DFT results

[DFT-PBEsol] C15 CaPt2 (110) surface (Fd-3m): surface energy per unit area = 1.56 J/m2
[DFT-HSE06] sulvanite-type Cu3VTe4: hole Fermi surface complexity factor (HSE06) = 2.0, mh* in the lightest direction (HSE06) = 0.46 m_0, largest eigenvalue of the HSE06 hole effective mass tensor = 0.46 m_0, minimum vertical separation between the two highest valence bands near the VBM (HSE06) = 0.00 eV, assured valence-band Fermi surface complexity factor Nv*K* from HSE06 = 2.0, assured DOS mass md* for holes from HSE06 = 0.74 m_0
[the study of a defect (r2SCAN+rVV10, against HSE06's band edges)] Si2Se (Cmcm), interstitial P atom (P_{i}): E_f(defect) at EF = (EV + EC)/2 for the most favorable chemical potentials = 2.51 eV, interstitial E_f at EF = Eg/2 (elemental chemical potential) = 2.17 eV
[a search for hops corrected in HSE06 (with a learned potential, which alone relaxed some or all structures)] Al2MoO6 (P4_2/mnm), ion: O, by: vacancy, directions: 1: Em(V_O) along the lowest-barrier path (HSE06) = 1.11 eV
[DFT-r2SCAN] AgMg2GaTe4 (Pmn21): incompressibility = 41 GPa
[DFT-r2SCAN] Ni7PtSi8 (P-1), interstitial O: binding energy of an extra oxygen atom to the host lattice = 0.45 eV, relaxation volume Ω_rel of an interstitial oxygen atom = 8.3 Å3, M_tot(host cell + one O atom) − M_tot(host cell) = 0.00 Bohr magnetons
[DFT-HSE06] cubic pyrochlore Y2Ge2O7: computed band-gap energy = 5.28 eV
[r2SCAN+U] BaCu2O2 (I41/amd): ΔEf = -1.57 eV per atom
[r2SCAN, from the Fermi surface] FeCo7 (Fm-3m): average plasma frequency = 7.06 eV
[r2SCAN+rVV10] Sc3SbS (33-1) surface (C2/c): surface energy per unit area = 1.05 J/m2
[DFT-PBEsol] MgAuZn2 (I4/mmm): computed band-gap energy = 0.00 eV
[DFT-r2SCAN] HfWTc2 (331) surface (Fm-3m): work function Φ = 4.09 eV
[DFT-r2SCAN] Mn5B6 (Cmmm): modulus of elasticity in shear = 190 GPa, tensile modulus = 451 GPa
[DFT-r2SCAN] Pd6AgHg5 (001) surface (P2/m): non-dissociative H2S adsorption energy with the r2SCAN functional = -0.49 eV
[DFT-r2SCAN] Cd3UO6 (011) surface (P2_1/c): surface energy per unit area = 0.96 J/m2
[DFT-r2SCAN] Sc2CdN (P6_3/mmc): incompressibility = 99 GPa
[DFT-HSE06] chalcopyrite AgInTe2, NM calculation: computed minimum vertical gap between the valence and conduction bands = 0.99 eV, crystallographic density Dx = 5.80 g cm⁻³ [experimental value: AgInTe2 (I-42d): smallest direct gap = 1.12 eV (300 K, absorption); AgInTe2 (chalcopyrite, I-42d): density = 6.12 g/cm³ (X-ray)]
[DFT-r2SCAN] LaRh3Si2 (Imma): Wulff shape elongation = 1.02, flatness of the Wulff polyhedron = 1.011, Wulff area fraction of the main facet family = 28 %, mean surface energy of the equilibrium morphology = 1.73 J/m2, formation energy E_f of 5 nm NPs = -0.896 eV per atom, sphericity of the equilibrium crystal shape = 0.95
[G0W0 from r2SCAN] Bi6WO12 (R-3): computed G0W0 band gap = 3.45 eV
[DFT-r2SCAN] Ti2Nb3Mo4 (I4/mmm), (101) surface: surface energy per unit area = 2.53 J/m2
[r2SCAN+rVV10] AgCu2SbTe4 (I-42m): atomic volume = 29.0 Å³ per atom
[DFT-r2SCAN] Zr10Ir3Pt3 (0001) surface (P-62m) (remark: on the ZrPt side of (0001), S next to Zr, H to Pt and Zr): DFT-r2SCAN energy of side-by-side H2S dissociation products = -2.79 eV
[r2SCAN+rVV10] Cu8Hg4TcSi3Te8Se8 (C2): total magnetic moment per atom = 0.00 Bohr magnetons per atom
[DFT-r2SCAN] Hf4GaN2 (Cmcm), fluorine dissolved at low concentration: solution energy of F on the N site = -2.24 eV, enthalpy of solution of F substituting for N at the solubility limit = 2.76 eV, volume change per F atom substituting for N = 5.4 Å3